First-principles data

Crystal; Space group; Case; Functional; Electron work function [eV]
RhMg₂Ca(010) slab; Pnma; 7.8 Å film; DFT-HSE06; 3.17